{"formula": "(0001)-oriented α-Al2O3 with a hydroxylated surface, 15.3 bridge-bonded OH per nm²", "case": "reaction O-H* + SiMe3Cl → O-SiMe3* + HCl (first ligand exchange), 1.37 nm² cell", "xc": "RPBE//r2SCAN+rVV10", "remark": "r2SCAN+rVV10 missed its lab check on barriers; a lower path may exist", "activation energy from the adsorbed state [eV]": 2.14, "ETS relative to separated reactants [eV]": 2.31, "overall energy barrier including desorption (largest rise from any state to a later one) [eV]": 2.31}
{"formula": "Ru(0001) (clean surface)", "case": "reaction [C7H5O]* + Hf(NMe2)4 → NMe2* + [C7H5O]Hf(NMe2)3* (Hf(NMe2)4 = tetrakis(dimethylamido)hafnium) at a full inhibitor layer of benzaldehyde (bound by benzaldehyde → C7H5O* + ½ H2; 2.5 per nm²), less one molecule per cell,, 1.57 nm² cell", "xc": "r2SCAN+rVV10", "remark": "not checked against measurements", "reaction energy from the separated reactants to the adsorbed products [eV]": -1.99}
{"formula": "180° (010) wall between ferroelectric domains of Pca21 orthorhombic HfO2", "case": "with the tetragonal pattern reversed and the polar layers in register, which is locally Pbca, strained across the polar axis by 0% along a and +1.5% along b", "xc": "HSE06 on r2SCAN+rVV10 geometries", "remark": "not checked against measurements", "DW energy [mJ/m²]": -4.8, "Eb for moving the whole wall by one step via oxygen crossing the cation plane [mJ/m²]": 283.4}
{"formula": "gaseous BMe(OEt)", "case": "name: ethoxo(methyl)boron", "xc": "PBE0-D3(BJ)//ωB97X-D3(BJ)", "remark": "not checked against measurements", "vertical ionisation energy (VIE) [eV]": 7.36, "AIE [eV]": 5.64, "EA_ad [eV]": 0.00, "E(neutral) − E(anion) at the anion's equilibrium geometry [eV]": 0.28}
{"formula": "amorphous Ga2O3", "case": "O atom (bonded to 3 Ga; 2.72 Å from the defect) at interstitial H (charge +1; as a hydroxyl; nearest metals Ga at 2.5 Å, Ga at 2.6 Å, Ga at 2.6 Å, Ga at 3.2 Å and Ga at 3.3 Å)", "xc": "LAK on r2SCAN geometries", "remark": "such values missed their lab check; a learned potential made the glass", "¹⁷O NMR quadrupolar coupling parameter C_Q [MHz]": 4.49}
{"formula": "amorphous Al2O3/amorphous InGaZnO4 heterostructure", "case": "C on O's site with added H (charge +3; 0.3 Å into the amorphous InGaZnO4 from the interface; nearest its centre are H at 0.5 Å, C at 0.6 Å and O at 1.7 Å) in a stack", "xc": "PBEsol on HSE06 geometries", "remark": "atoms' shifts narrowly missed their lab check; one small model of the interface; includes a wider rearrangement of the stack; atoms move off their sites; a lower structure may be missing", "defect-induced O 1s core-level binding energy shift (initial-state approximation, single atom at 1.7 Å from the defect centre, 3rd highest in value of 3 groups there) [eV]": 1.23, "defect-induced O 1s core-level binding energy shift (initial-state approximation, single atom at 1.7 Å from the defect centre, 2nd highest in value of 3 groups there) [eV]": 1.46, "initial-state ΔBE(O 1s) due to the defect (single atom, highest ΔBE of 3 site types 1.7 Å from defect center) [eV]": 1.82, "initial-state O 1s binding energy shift due to the defect, for a single atom 2.5 Å from the defect centre [eV]": 0.50, "initial-state Al 2p binding energy shift due to the defect, for a single atom 2.7 Å from the defect centre [eV]": 0.77, "initial-state Al 2p binding energy shift due to the defect, for a single atom 2.8 Å from the defect centre [eV]": 0.65}
{"formula": "[Cu(C2O4)(H2O)]− in water", "case": "distorted T-shaped, singlet, ligand bound by 2 carboxyl O; ligand, in any protonation state: oxalate", "xc": "ωB97M-V/SMD//B3LYP-D4 with no outer waters", "ε_HOMO [eV]": -8.289, "lowest unoccupied molecular orbital (LUMO) energy (state may be diffuse) [eV]": 0.639, "solvation free energy (continuum model) [kJ mol⁻¹]": -379.4, "molecular dipole moment referenced to the center of mass [D]": 19.88}
{"formula": "an O vacancy near the interface of amorphous ZrO2 on amorphous Al2O3", "case": "0.5 Å into the amorphous Al2O3 from interface 2, at a site bonded to 2 Al + 1 Zr", "xc": "HSE06", "remark": "one site in one model; shallow levels aren't counted; a nearby site is lower; a lower state of another sort isn't counted; a lower structure may be missing", "lowest-formation-energy charge state with the Fermi level at the valence band edge of amorphous ZrO2 [e]": 2, "stable charge state at the CBM of amorphous ZrO2 [e]": 0.00}
{"formula": "isolated system of one neutral magnesium atom and one neutral tantalum atom", "case": "lowest electronic state found, relative to the separate atoms", "xc": "scalar-relativistic CCSD(T)", "remark": "not checked against measurements; lacks spin-orbit coupling, which matters here; less sure, as one determinant describes the pair poorly", "V(r = 2.2 Å) [eV]": 1.329}
{"formula": "unsaturated bond on a Ga atom bonded to three N atoms, close to the interface of Al2O3 on Al0.25Ga0.75N(0001)", "case": "0.9 Å into the Al0.25Ga0.75N from interface 1, the Ga face, (0001), of Al0.25Ga0.75N against Al2O3, total charge 0, reaction: Ga• + HF → Ga-F + H", "xc": "RPBE", "remark": "one path at one site in one model; the released atom ends up bonded, not free; not checked against measurements", "barrier height for the reverse reaction [eV]": 0.40}
{"formula": "adlayer of iPr-amd on Ni-terminated δ-Ni2Si(100) (axes b < a < c)", "case": "1.57 nm² cell, iPr-amd: N,N'-diisopropylacetamidinate", "xc": "r2SCAN+rVV10//rev-vdW-DF2", "remark": "not checked against measurements; a forced packing, past saturation", "adlayer formation energy per adsorbate at 2.5 nm⁻², from CH4(g), NH3(g) and H2(g) [eV]": 7.11}
{"formula": "3C-silicon carbide", "case": "B-N pair (B_C–N_C), in its lowest form at each charge", "xc": "DD-r2SCAN", "remark": "not checked against measurements", "relaxation volume of the defect with charge 0 [Å³]": 2.2, "min. slope of formation energy vs. (001) biaxial tensile strain across orientational variants of the defect, charge 0 [meV/%]": -47, "largest (most positive or least negative) strain derivative of the formation energy among defect orientations, (001) biaxial tension, q = 0 [meV/%]": -38, "minimum ∂E_form/∂ε over orientations, uniaxial tension along [110] with lateral relaxation, charge state 0 [meV/%]": -26, "rate of change of the formation energy with uniaxial-stress tensile strain along [110], q = 0, highest value over orientations [meV/%]": -19}
{"formula": "SiPh(OMe)3 adsorbed on bare Cu2O(111)", "case": "coverage 0.81 per nm², intact", "xc": "r2SCAN+rVV10", "remark": "the surface is metastable, as it has a lower form", "deformation energy of the substrate [eV]": 1.67, "distortion energy of the adsorbate, E_dist,ads [eV]": 2.24, "interaction energy between the distorted adsorbate and distorted surface [eV]": -6.38, "nonlocal dispersion contribution to the adsorption energy [eV]": -0.94}
{"formula": "amorphous InGaZnO4 cooled from the melt at 3 K/ps", "case": "Ga atom (bonded to 4 O at 1.81 to 1.85 Å), defect-free, quenched sample 8", "xc": "LAK on r2SCAN geometries", "remark": "such values missed their lab check; a learned potential made the glass; the sign means little, as η is near 1", "⁷¹Ga NMR quadrupolar coupling parameter C_Q [MHz]": 8.6}
{"formula": "rocksalt magnesium oxide", "case": "Sn substituting for Mg, neutral, 1e20 defects/cm³", "xc": "PBEsol (partly with r2SCAN force constants) + T-matrix and Boltzmann transport", "remark": "the same calculation in r2SCAN missed its lab check", "mean phonon-defect scattering rate τ⁻¹ at a frequency of 2 THz [ns⁻¹]": 2.8, "mean phonon-defect scattering rate τ⁻¹ at a frequency of 3 THz [ns⁻¹]": 54, "mean phonon-defect scattering rate τ⁻¹ at a frequency of 4 THz [ns⁻¹]": 360, "mean phonon-defect scattering rate τ⁻¹ at a frequency of 6 THz [ns⁻¹]": 110, "mean phonon-defect scattering rate τ⁻¹ at a frequency of 8 THz [ns⁻¹]": 130, "mean phonon-defect scattering rate τ⁻¹ at a frequency of 12 THz [ns⁻¹]": 180}
{"formula": "tetragonal (P42/nmc) ZrO2 with Gd on 12.5% of the cation sites, Ce on 6.25% of the cation sites and compensating vacancies on 3.12% of the O sites", "case": "stress-free, one quasi-random Zr26Gd4Ce2O62 cell", "xc": "r2SCAN+rVV10", "average volume per cation [Å³]": 34.58}
{"formula": "Si(100)-(2×1) slab fully H-capped at the dimers, one H per dimer atom", "case": "etch step (*Si)2(*SiH)SiF + HCl(g) → (*Si)2SiClF + *SiH2 (HCl breaking the Si-Si dimer bond), 1.18 nm² cell", "xc": "transition-state theory on ωB97M-V//r2SCAN+rVV10", "remark": "r2SCAN+rVV10 missed its lab check on barriers", "base-10 logarithm of the forward rate per unoccupied site in s⁻¹, from the gas at 1 Torr, 25 °C": -19.2, "base-10 logarithm of the forward rate per unoccupied site in s⁻¹, from the gas at 1 Torr, 250 °C": -9.6, "base-10 logarithm of the forward rate per unoccupied site in s⁻¹, from the gas at 1 Torr, 600 °C": -4.4, "log10 of the kinetic constant in s⁻¹ for the adsorbed molecule passing over the barrier at 25 °C": -13.4, "log10 of the kinetic constant in s⁻¹ for the adsorbed molecule passing over the barrier at 250 °C": -2.5}
{"formula": "gaseous Cu(nacnac)(OH2)", "case": "nacnac: N,N'-dimethyl-2,4-pentanediiminato", "xc": "PBE0-D3(BJ)", "μ [D]": 3.68, "ε_HOMO [eV]": -4.71, "calculated E_gap (HOMO-LUMO) [eV]": 3.74, "zero-point vibrational correction [kJ mol⁻¹]": 570.2, "standard molar entropy S°_m(298 K) [J/(mol K)]": 519, "harmonic wavenumber of the strongest infrared band [cm^-1]": 1538}
{"formula": "P21/c Hf0.5Zr0.5O2", "case": "clamped to the polar phase's (011) plane at -1% biaxial strain, in its own lowest orientation, one quasi-random Hf16Zr16O64 cell", "xc": "r2SCAN", "remark": "not checked against measurements", "shortest lattice parameter of the pseudocubic cell [Å]": 5.126, "median of the three pseudocubic lattice parameters [Å]": 5.214, "length of the longest pseudocubic cell edge [Å]": 5.408}
{"formula": "Y2Ru3Ge5", "sg": "#72", "case": "r2SCAN structure, axes c < a < b", "xc": "PBEsol + Boltzmann transport with a constant mean free path", "remark": "the same calculation in r2SCAN missed its lab check; the mean Hall coefficient's sign depends on the scattering that is assumed; so anisotropic that a polycrystal's value can lie far from the mean", "295 K ordinary Hall coeff. (low field, B along a, − for electrons, + for holes) [×10⁻¹⁰ m³/C]": -25.5, "low-field ordinary Hall constant at 295 K for a field applied along the b direction (positive if hole-like) [×10⁻¹⁰ m³/C]": 12.4, "ordinary part of the weak-field Hall coefficient at 295 K for H//c (RH < 0 if electron-like) [×10⁻¹⁰ m³/C]": 7.71, "ordinary RH at 295 K (low-field limit, directional average, negative if electron-like) [×10⁻¹⁰ m³/C]": -1.81}
{"formula": "Cu(111) (clean surface)", "case": "reaction Hf(OtBu)4 → C16H35HfO4* + H* (by C-H scission; Hf(OtBu)4 = tetrakis(tert-butoxo)hafnium) at a full inhibitor layer of acetic acid (bound by AcOH → C2H3O2* + ½ H2; 6.7 per nm²), less one molecule per cell,, 1.48 nm² cell, gas at 10 Pa", "xc": "transition-state theory on optB88-vdW//r2SCAN+rVV10", "remark": "not checked against measurements; assumes that the H is carried off; the inhibitors move aside, over an unknown barrier; with estimated vibrations", "log10 of the net turnover frequency in s⁻¹ at 150 °C, neglecting competing reactions": -16.3, "log10 of the net turnover frequency in s⁻¹ at 250 °C, neglecting competing reactions": -14.2, "log10 of the net turnover frequency in s⁻¹ at 350 °C, neglecting competing reactions": -12.8}
{"formula": "one Pt atom on free-standing graphene with a single C vacancy, at 2% biaxial tension", "case": "where it lands, in a periodic sheet of 71 atoms", "xc": "r2SCAN+rVV10", "vacuum level on the atom's side minus Fermi level [eV]": 4.17}
{"formula": "MgCl2(10-14)", "case": "reaction MgI2* → Mg vacancy + MgI2(g) at a top Mg atom (originally bonded to 5 Cl), 1.56 nm² cell", "xc": "r2SCAN+rVV10", "remark": "not checked against measurements", "etch product desorption energy [eV]": 2.94}
{"formula": "electron attachment to an isolated AlF(NH2)2 molecule with dissociation into neutral AlF(NH2) and the NH2⁻ anion", "xc": "r2SCAN-D4//ωB97X-D3(BJ)", "remark": "not checked against measurements", "Eth (thermochemical, 0 K) [eV]": 3.80}
{"formula": "Hf on Ga's site with added H near the interface of amorphous HfO2 on amorphous InGaZnO4", "case": "2.9 Å into the amorphous InGaZnO4 from interface 1", "xc": "r2SCAN", "remark": "one site in one model; not checked against measurements", "binding energy of H relative to a free H atom (positive if bound), Fermi level at the VBM of amorphous InGaZnO4 [eV]": 4.43, "Eb(H) at EF = midgap of a-InGaZnO4 (vs. free H atom, Eb > 0 means bound) [eV]": 3.67, "detachment energy of hydrogen as a free atom when the Fermi level lies at the conduction band edge of amorphous InGaZnO4 [eV]": 2.92}
{"formula": "S* on clean Ir(111)", "case": "coverage 0.98 per nm²", "xc": "RPBE", "remark": "the same calculation in r2SCAN+rVV10 missed its lab check", "adsorption energy E_ads (negative = exothermic) [eV]": -4.91}
{"formula": "β-Si3N4(0001) surface terminated with 6.0 NH2 and 6.0 NH per nm²", "case": "band of the antisymmetric N-H stretch of hydrogen-bonded NH2 bonded to Si (the higher in wavenumber of 2 such; one mode per cell) at the reacting site after the step N-MoF5* + NH3 → N-MoF4(NH2)* + HF (earlier: MoF6 binds at N-H and loses F as HF; one surface proton had also moved), 1.5 nm² cell", "xc": "PBEsol", "remark": "not checked against measurements; the product may have lower forms", "per-cell infrared absorption intensity for light polarized normal to the surface [km/mol]": 8.0}
{"formula": "isolated system of one neutral oxygen atom and one neutral xenon atom", "case": "lowest electronic state found, head-on collision, by centre-of-mass energy", "xc": "scalar-relativistic MP2", "remark": "not checked against measurements", "minimum internuclear distance at a collision energy of 1000 eV [Å]": 0.4764, "minimum internuclear distance at a collision energy of 3000 eV [Å]": 0.3094}
{"formula": "second transition state in the aqueous cleavage of the Si-O bond of Si(OSiH3)(OH)2-OSiH3 (a cluster model of SiO2) by H2O2 (keeping its O-O bond)", "case": "3 further explicit waters, etchant at 1 mol/L, associative path; at this point: H transfer", "xc": "B3LYP-D4/C-PCM", "r(Si–O_leaving) [Å]": 1.854, "imaginary-mode frequency νi (magnitude) [cm^-1]": 401}
{"formula": "α-AlF3(01-12) at its fivefold site", "case": "reaction Al(HCOO)* + 2 F* → Al vacancy + AlF2(HCOO)(g) at a top Al atom (originally bonded to 5 F), 1.92 nm² cell", "xc": "HSE06-D3(BJ)//r2SCAN+rVV10", "remark": "not checked against measurements", "etch product desorption energy [eV]": 5.94}
{"formula": "AlN(0001) with 75% of the surface Al atoms bearing NH2 and 25% bearing NH3", "case": "reaction N-H* + MoO2(acac)2 → N-MoO2(acac)* + Hacac (MoO2(acac)2 = bis(acetylacetonato)dioxomolybdenum), 1.00 nm² cell, gas at 10 Pa", "xc": "transition-state theory on r2SCAN+rVV10", "remark": "this method missed its lab check on sticking probabilities; a higher saddle may lie on the way; an unconfirmed saddle; an upper limit; crowded by its periodic images; from a constrained structure, not a true saddle; other bonds change too; the polar slab has an unscreened field", "log10 of the net turnover frequency in s⁻¹ at 150 °C, neglecting competing reactions": -14.0, "log10 of the net turnover frequency in s⁻¹ at 250 °C, neglecting competing reactions": -12.0, "log10 of the net turnover frequency in s⁻¹ at 350 °C, neglecting competing reactions": -10.6, "log10 of the net turnover frequency in s⁻¹ at 450 °C, neglecting competing reactions": -9.6}
{"formula": "the aqueous equilibrium [Pd(H2O)4]²⁺ + C3H3N2⁻ ⇌ [Pd(C3H4N2)(OH)(H2O)2]⁺ + H2O", "case": "ligand, in any protonation state: imidazole", "xc": "r2SCAN-D4/SMD//B3LYP-D4 with no outer waters", "remark": "the same calculation in ωB97M-V/SMD missed its lab check; the method's mean absolute error on like measurements is 8.8 log units", "log₁₀ K_bind (25 °C)": 33.8}